First-principles data

| formula | symmetry | theory | E_f [eV/atom] |
|---|---|---|---|
| ThRu2P2 | I4/mmm | DFT (PBEsol) | -1.1 |
| potassium dimolybdate | P21/c | r²SCAN+rVV10 | -2.3 |
| Na3As-type rubidium antimonide | - | DFT (r2SCAN) | -0.5 |
| LiCoTaSe4 | R3m | DFT (PBEsol) | -0.7 |
| Sb12B2O21 | P1 | DFT (r2SCAN) | -1.5 |
| Zn2SbI | P-4m2 | r²SCAN+rVV10 | -0.2 |
| Li3PO2S2 | P21/c | DFT (r2SCAN) | -1.8 |
| SrCuBi | P63/mmc | hybrid DFT (HSE06) | -0.7 |
| metatitanic acid | Imm2 | r²SCAN+rVV10 | -2.1 |
| AuHgGaP2 | I212121 | DFT (r2SCAN) | 0.0 |
| TiCrRh2 | Fm-3m | DFT (r2SCAN) | -0.5 |
| InPbPSe | P3m1 | rev-vdW-DF2 | -0.2 |